Calculated properties

crystal, space group, theory, reflectance at 450 nm [%], reflectance at 550 nm [%], reflectance at 633 nm [%], reflectance at 650 nm [%]
cubic LiAg2Ge, Fm-3m, r²SCAN, 42, 31, 52, 65